Within Stillinger-Weber (force field), monoclinic Zn4Se2TeS in Pm is found to have an enthalpy of mixing ΔH_mix from the R3m end members Zn2SeTe and Zn2SeS of 15.99 meV atom⁻¹.